Computed values

Compound & Symmetry & System & Theory & Remark & Result \\
\hline
magnesium hexafluorostannate (MgSnF$_{6}$) & R$\bar{3}$ & p-type carriers & HSE06+SOC & The holes are so heavy that they may hop rather than move in bands, which the calculation assumes & thermopower at 900 K for a doping level of 1e+18 cm⁻³ 938 μV/K; thermopower at 900 K for a doping level of 1e+19 cm⁻³ 740 μV/K; thermopower at 900 K for a doping level of 1e+20 cm⁻³ 541 μV/K; thermopower at 900 K for a doping level of 1e+21 cm⁻³ 343 μV/K \\
ZrSe5 & Cmcm & electrons & HSE06+SOC & - & thermopower at 900 K for a doping level of 1e+18 cm⁻³ -29 μV/K; thermopower at 900 K for a doping level of 1e+19 cm⁻³ -88 μV/K; thermopower at 900 K for a doping level of 1e+20 cm⁻³ -170 μV/K; thermopower at 900 K for a doping level of 1e+21 cm⁻³ -47 μV/K \\
lithium tantalum oxide Li$_{5}$TaO$_{5}$ & C2/m & n-type conduction & HSE06+SOC & - & thermopower at 900 K for a doping level of 1e+18 cm⁻³ -764 μV/K; thermopower at 900 K for a doping level of 1e+19 cm⁻³ -566 μV/K; thermopower at 900 K for a doping level of 1e+20 cm⁻³ -368 μV/K; thermopower at 900 K for a doping level of 1e+21 cm⁻³ -175 μV/K \\
sodium zinc sulfide Na$_{2}$ZnS$_{2}$ & Ibam & p-type carriers & HSE06+SOC & - & thermopower at 900 K for a doping level of 1e+18 cm⁻³ 785 μV/K; thermopower at 900 K for a doping level of 1e+19 cm⁻³ 587 μV/K; thermopower at 900 K for a doping level of 1e+20 cm⁻³ 389 μV/K; thermopower at 900 K for a doping level of 1e+21 cm⁻³ 200 μV/K \\
Y3CuO6 & P-1 & holes & r2SCAN+SOC & The undoped crystal's own electrons and holes change the coefficient by 10 μV/K or more up to 10¹⁸ per cm³ at 900 K, and the second set's often at heavier doping and lower temperature too. Those values hang on the gap, and on giving electrons and holes the same relaxation time. r2SCAN usually makes a gap too narrow. HSE06 gives these bands a gap of 2.26 eV & thermopower at 900 K for a doping level of 1e+18 cm⁻³ 437 μV/K; thermopower at 900 K for a doping level of 1e+19 cm⁻³ 589 μV/K; thermopower at 900 K for a doping level of 1e+20 cm⁻³ 400 μV/K; thermopower at 900 K for a doping level of 1e+21 cm⁻³ 205 μV/K \\
aluminum oxide (Al$_{2}$O$_{3}$) & C2/m & p-type carriers & HSE06+SOC & - & thermopower at 900 K for a doping level of 1e+18 cm⁻³ 790 μV/K; thermopower at 900 K for a doping level of 1e+19 cm⁻³ 592 μV/K; thermopower at 900 K for a doping level of 1e+20 cm⁻³ 392 μV/K; thermopower at 900 K for a doping level of 1e+21 cm⁻³ 188 μV/K \\
beta-calcium pentafluoroaluminate & - & p-type carriers & r2SCAN+SOC & The holes are so heavy that they may hop rather than move in bands, which the calculation assumes & thermopower at 900 K for a doping level of 1e+18 cm⁻³ 861 μV/K; thermopower at 900 K for a doping level of 1e+19 cm⁻³ 663 μV/K; thermopower at 900 K for a doping level of 1e+20 cm⁻³ 464 μV/K; thermopower at 900 K for a doping level of 1e+21 cm⁻³ 264 μV/K \\
wurtz-stannite Li$_{2}$CdSiS$_{4}$ & - & n-type conduction & r2SCAN+SOC & - & thermopower at 900 K for a doping level of 1e+18 cm⁻³ -512 μV/K; thermopower at 900 K for a doping level of 1e+19 cm⁻³ -318 μV/K; thermopower at 900 K for a doping level of 1e+20 cm⁻³ -154 μV/K \\
Li2Ti3O7 & P21/m & holes & r2SCAN+SOC & The holes are so heavy that they may hop rather than move in bands, which the calculation assumes & thermopower at 900 K for a doping level of 1e+18 cm⁻³ 868 μV/K; thermopower at 900 K for a doping level of 1e+19 cm⁻³ 670 μV/K; thermopower at 900 K for a doping level of 1e+20 cm⁻³ 472 μV/K; thermopower at 900 K for a doping level of 1e+21 cm⁻³ 274 μV/K \\
orthorhombic arsenic(V) oxide & - & n-type conduction & r2SCAN+SOC & - & thermopower at 900 K for a doping level of 1e+18 cm⁻³ -524 μV/K; thermopower at 900 K for a doping level of 1e+19 cm⁻³ -328 μV/K; thermopower at 900 K for a doping level of 1e+20 cm⁻³ -148 μV/K \\
Ca2Nb2O7 & Cmc21 & electrons & r2SCAN+SOC & - & thermopower at 900 K for a doping level of 1e+18 cm⁻³ -748 μV/K; thermopower at 900 K for a doping level of 1e+19 cm⁻³ -550 μV/K; thermopower at 900 K for a doping level of 1e+20 cm⁻³ -351 μV/K; thermopower at 900 K for a doping level of 1e+21 cm⁻³ -155 μV/K \\
PrBi2O4I & P4/mmm & holes & hybrid DFT (HSE06) & - & thermopower at 900 K for a doping level of 1e+18 cm⁻³ 736 μV/K; thermopower at 900 K for a doping level of 1e+19 cm⁻³ 538 μV/K; thermopower at 900 K for a doping level of 1e+20 cm⁻³ 341 μV/K; thermopower at 900 K for a doping level of 1e+21 cm⁻³ 163 μV/K \\
intermetallic Zr$_{2}$Ni$_{2}$GaBi & I$\bar{4}$2d & n-type conduction & r2SCAN+SOC & The undoped crystal's own electrons and holes change the coefficient by 10 μV/K or more up to 10¹⁸ per cm³ at 600 K and up to 10¹⁹ at 900 K, and the second set's often at heavier doping and lower temperature too. Those values hang on the gap, and on giving electrons and holes the same relaxation time. HSE06 gives these bands a gap of 0.60 eV & thermopower at 900 K for a doping level of 1e+18 cm⁻³ -219 μV/K; thermopower at 900 K for a doping level of 1e+19 cm⁻³ -331 μV/K; thermopower at 900 K for a doping level of 1e+20 cm⁻³ -311 μV/K; thermopower at 900 K for a doping level of 1e+21 cm⁻³ -137 μV/K \\
CdAlCl4 & P-1 & electrons & HSE06+SOC & - & thermopower at 900 K for a doping level of 1e+18 cm⁻³ -605 μV/K; thermopower at 900 K for a doping level of 1e+19 cm⁻³ -407 μV/K; thermopower at 900 K for a doping level of 1e+20 cm⁻³ -216 μV/K; thermopower at 900 K for a doping level of 1e+21 cm⁻³ -55 μV/K \\
magnesium platinum oxide Mg$_{2}$Pt$_{3}$O$_{8}$ & C2/m & p-type carriers & r2SCAN+SOC & - & thermopower at 900 K for a doping level of 1e+18 cm⁻³ 788 μV/K; thermopower at 900 K for a doping level of 1e+19 cm⁻³ 590 μV/K; thermopower at 900 K for a doping level of 1e+20 cm⁻³ 392 μV/K; thermopower at 900 K for a doping level of 1e+21 cm⁻³ 199 μV/K \\
CdIn4Sb4Se & R3m & holes & r2SCAN+SOC & The undoped crystal's own electrons and holes change the coefficient by 10 μV/K or more up to 10¹⁸ per cm³ at 300 K, up to 10¹⁹ at 600 K and up to 10²⁰ at 900 K, and the second set's often at heavier doping and lower temperature too. Those values, of which some even have their sign reversed, hang on the gap, and on giving electrons and holes the same relaxation time. r2SCAN can close a real gap. HSE06 gives these bands a gap of 0.09 eV & thermopower at 900 K for a doping level of 1e+18 cm⁻³ -52 μV/K; thermopower at 900 K for a doping level of 1e+19 cm⁻³ 29 μV/K; thermopower at 900 K for a doping level of 1e+20 cm⁻³ 131 μV/K \\